Computed values

According to HSEsol, 1T-PdSe2 [P-3m1] has a DOS within ~0.2 eV of EF of 0.286 states/eV per atom and a ⟨vF⟩ of 5.736 10⁵ m/s. According to DFT-r2SCAN, MgTiO₃ [R32] (R32 chemical order, 12% hetero-pairs) (remark: doubtful) has a conduction-band effective mass of 3.55 mₑ. According to rigid-ion Morse (force field), Ca2GeO4 [I4/mmm] (at 16 GPa) has a bulk modulus B0 of 242 GPa. According to DFT-HSE06, MgIn₂SiSn₂ [Ibam] has a computed bandgap of 0.0 eV. According to TPSS, B2 RhAl (+1% (110) biaxial strain) has an atomic volume of 14 Å³/atom. At the evGW@r2SCAN level, As₂SO₂ [P1] shows a computed bandgap of 4.7 eV. At the DFT-r2SCAN level, Sr₃Sc₂HfO₉ [P-3m1] shows a ρ_calc of 5.371 g/cm3, an average nearest-neighbor distance of 2.214 Å, a length of lattice vector a of 5.813 Å, a c-axis length of 7.134 Å and an average of the 6 shortest interatomic distances from the Hf site of 2.042 Å. According to RPA@r2SCAN, MgNi₂Al [P6₃/mmc] has an energy relative to the P4/mmm phase of 100.0 meV per atom.